Computed values

- cubic LaPt2(111) on hexagonal Nd(0001): r2SCAN+rVV10 ideal work of separation 2.78 J m⁻², shortest nearest-neighbour distance across the interface 2.78 angstrom, contact potential difference 0.514 eV